| Formula | Symmetry | Case | Functional | Remark | Formation enthalpy [eV per atom] |
|---|---|---|---|---|---|
| Br6Li2Pd | P-31m, No. 162 | two-dimensional structure, 1 layer thick | r2SCAN | doubtful: it includes the strain energy of another functional's geometry | -1.07 |
| HfMg2O4 | C2/m, No. 12 | - | HSE06 | - | -3.09 |
| CsCl-type CaPd | Pm-3m, No. 221 | - | PBEsol | - | -0.61 |
| PdAu5In2 | Pbam | - | r2SCAN+SOC | doubtful: it includes the strain energy of another functional's geometry | -0.21 |
| Cd2Hg3S5TeZn | P1, No. 1 | - | HSE06 | - | -0.48 |
| N3Nb2Ta3V | Cm, No. 8 | - | r2SCAN | - | -1.04 |
| MgNiSn2 | Cmmm, No. 65 | - | r2SCAN | - | -0.12 |
| Cl4CuSr | I4/mcm, No. 140 | - | vdW-DF2 | doubtful: it includes the strain energy of another functional's geometry | -1.73 |
| Cd2Th | P6/mmm, No. 191 | - | mBEEF | doubtful: it includes the strain energy of another functional's geometry | -0.18 |
| Sr5Ta2Sb2O15 | P3m1 | - | LDA | doubtful: it includes the strain energy of another functional's geometry | -3.05 |
| Ga12S4SeTe5 | P2/m, No. 10 | - | MACE-MPA-0 (machine-learned potential) | - | -0.27 |
| AgAl3Cu3 | P1, No. 1 | - | PET-MAD-S 1.6 (machine-learned potential) | - | -0.08 |